{"compound": "Ni2Pd4P3", "space_group": "Amm2, no. 38", "method": "DFT (r2SCAN)", "σ_abs/V for a small spherical nanoparticle in water at λ = 400–700 nm [μm²/μm³]": 17, "σ_abs/V for a small spherical nanoparticle in water at λ = 700–1350 nm [μm²/μm³]": 6.2}
{"compound": "YPd4Cu3", "space_group": "P4/mmm, no. 123", "method": "DFT (r2SCAN)", "σ_abs/V for a small spherical nanoparticle in water at λ = 400–700 nm [μm²/μm³]": 13, "σ_abs/V for a small spherical nanoparticle in water at λ = 700–1350 nm [μm²/μm³]": 5.7}
{"compound": "NbReSi", "space_group": "P-62m, no. 189", "method": "DFT (r2SCAN)", "σ_abs/V for a small spherical nanoparticle in water at λ = 400–700 nm [μm²/μm³]": 7.9, "σ_abs/V for a small spherical nanoparticle in water at λ = 700–1350 nm [μm²/μm³]": 4.6}
{"compound": "Sr2Au3", "space_group": "Cmcm", "method": "DFT (r2SCAN)", "σ_abs/V for a small spherical nanoparticle in water at λ = 400–700 nm [μm²/μm³]": 26, "σ_abs/V for a small spherical nanoparticle in water at λ = 700–1350 nm [μm²/μm³]": 12}